Calculated properties

crystal; symmetry; system; functional; remark; γ_surf [J/m2]
Y2CaO2; I4/mmm; (100)-oriented surface, 7.8 Å thin film; r2SCAN+D3(BJ); -; 0.91
Al2NiRh; Fm-3m; (110)-oriented surface, 4.1 Å thin film; HSE; doubtful: it includes the strain energy of another functional's geometry; 1.82
Pu; Fddd; (010)-oriented surface, 6.9 Å thin film; MS-B86bl; doubtful: it includes the strain energy of another functional's geometry; 2.31
Y5PdIn4; P4/mmm; (110) surface, 7.4 Å film; HSE; doubtful: it includes the strain energy of another functional's geometry; 0.98
Ca2Pd6As3; P-62m; (10-10) surface, 18.9 Å film; HSE; doubtful: it includes the strain energy of another functional's geometry; 0.88
CsInBr3; P-1; (010) surface, 15.0 Å film; TPSS; doubtful: it includes the strain energy of another functional's geometry; 0.08
PtRh2Ir; P4/mmm; (110)-oriented surface, 9.6 Å thin film; DFT-LDA; doubtful: it includes the strain energy of another functional's geometry; 3.29
Cu4Au2Pt3; C2/m; (100)-oriented surface, 8.0 Å thin film; BEEF-vdW; doubtful: it includes the strain energy of another functional's geometry; 1.44
RhZn2Ga; P21/m; (010) surface, 4.1 Å film; r²SCAN; -; 1.24
Ge3SiC; Cm; (010)-oriented surface, 7.3 Å thin film; GGA-PBEsol; -; 1.03
ZrVAg; P4/nmm; (100) surface, 10.7 Å film; r²SCAN; -; 1.85
TiRh6Al5; Cmmm; (010) surface, 6.3 Å film; PET-MAD-S 1.6 (machine-learned potential); -; 1.92
Cu2RhBa; R3m; (11-20)-oriented surface, 6.4 Å thin film; HSEsol+SOC; doubtful: it includes the strain energy of another functional's geometry; 0.99
TiScP; P4/nmm; (100)-oriented surface, 13.0 Å thin film; rev-vdW-DF2; doubtful: it includes the strain energy of another functional's geometry; 1.99
PdNb4Ta5; P4/mmm; (101)-oriented surface, 12.8 Å thin film; r2SCAN+SOC; -; 2.66
Co2Fe; C2/m; (110)-oriented surface, 3.4 Å thin film; HSE; doubtful: it includes the strain energy of another functional's geometry; 2.43